| Crystal | Space group | System | Theory | Remark | Result |
|---|---|---|---|---|---|
| CaMgAu2 | P4/mmm | neutral Mg-on-Ca antisite, 32-atom cell, from the pure elements | optB88-vdW | doubtful: it includes the strain energy of another functional's geometry | formation energy 0.63 eV |
| CuFeSb | R3m | Zn substituting for Cu (8-fold site), 1 in 8 | PBEsol | - | electronic density of states near the Fermi level (within about 0.4 eV) 0.632 states/eV per atom; spin polarization P close to the Fermi level -17.08 %; total magnetic moment per cell 17.26 μ_B; maximum atom-resolved spin moment 2.620 μ_B |
| UReB4 | Cmmm | (010) surface, 4.6 Å film | HSE06 | - | work function Φ 3.24 eV |
| CsZnInCl6 | P312 | neutral F interstitial, 27-atom cell | mBEEF | - | total magnetic moment per cell 1 μ_B; maximum atom-resolved spin moment 0.529 μ_B |
| Ba3Mg4Au4 | Immm | neutral Au vacancy (next to 3 Ba and 6 Mg), 33-atom cell | r2SCAN+SOC | - | electronic density of states near the Fermi level (within about 0.4 eV) 0.548 states/eV per atom |
| ordered Zr0.5Ti0.5O2 | P2_1 | (001) surface plane, 5.1 Å film | PBEsol | - | electron affinity 1.91 eV |
| Zn2CdMg3O6 | Pmm2 | mercury-for-zinc substitution (Hg_{Zn}) (site 1 of 2), 1 in 8 | PBEsol | - | substitution energy 2.59 eV |
| SnSi6Ge5 | P1 | - | HSE06 | - | calculated E_g 0.81 eV |
| Mo4SSe5Te2 | P1 | neutral sulfur-on-molybdenum antisite defect (S_{Mo}) (site 1 of 4), 24-atom cell, from the pure elements | PET-MAD-S 1.6 (machine-learned potential) | doubtful: it includes the strain energy of another functional's geometry | formation energy 5.07 eV |
| MgTiCuIn | P4mm | (110) surface, 6.4 Å film | r²SCAN | - | work function Φ 3.97 eV |
| RuCaO3 | P6_322 | - | MS-PBEl | - | electronic density of states near the Fermi level (within about 0.4 eV) 0.563 states/eV per atom |
| CrZrCN | R3m | (11-20) surface, 7.9 Å film | PBEsol | not the ground state; doubtful | γ_surf 2.51 J m-2 |
| SrBaNCl | R3m | (11-20) surface plane, 15.7 Å film | r2SCAN+D4+SOC | - | electron affinity 1.07 eV |
| Cu2ZnSnS4 | P-42c | neutral S-on-Sn antisite, 32-atom cell, from the pure elements | r²SCAN | - | formation energy 3.37 eV |
| Ga5Mg2 | I4/mmm | neutral magnesium-on-gallium antisite defect (Mg_{Ga}) (9-fold site), 28-atom cell, Ga-rich | PBEsol | - | formation energy 0.41 eV |
| AlZr6As2 | P-62m | - | PET-OMat-S (machine-learned potential) | without LO-TO splitting | ω_max(Γ) 414 cm⁻¹ |
| Sr2SnI6 | C2/m | sheet, 1 layer | HSE06+D3 | - | calculated E_g 3.21 eV |
| A15 Mo3Si | Pm-3n | Cr substituting for Si, 1 in 8 | PBEsol | - | substitution energy 2.23 eV |
| SnIn3Cu8 | P3m1 | - | r²SCAN | - | lattice parameter along the a axis 5.033 Å; cell parameter along the c axis 8.118 Å |
| Ga2ZnMgBa | I-4m2 | (100) surface plane, 9.1 Å film | LDA | doubtful: it includes the strain energy of another functional's geometry | γ_surf 0.90 J m-2 |
| Ba3Sr3AgZn2 | P31m | neutral Sr-on-Ba antisite, 27-atom cell | PBEsol | - | electronic density of states near the Fermi level (within about 0.4 eV) 1.222 states/eV per atom |
| Ge2ZrTiO6 | R3m | lithium-for-germanium substitution (Li_{Ge}) (site 2 of 2), 1 in 6 | OFR2 | - | calculated max. energy gap near E_F 2.275 eV; calculated HOMO-LUMO energy gap ΔE_HL 0.000 eV |
| GaIn5P5As | P3m1 | germanium-for-phosphorus substitution (Ge_{P}) (site 4 of 5), 1 in 20 | PBEsol | doubtful: the moment doesn't fit the electron count, so bands are partly filled on this k-mesh | total magnetic moment per cell 0.556 μ_B; maximum atom-resolved spin moment 0.097 μ_B |
| GaRu4Ti5 | P4/mmm | neutral ruthenium vacancy (V_{Ru}) (site 2 of 2), 40-atom cell | r²SCAN | - | average outward movement of the atoms coordinating the defect site -0.074 Å; maximum host-atom displacement 0.077 Å |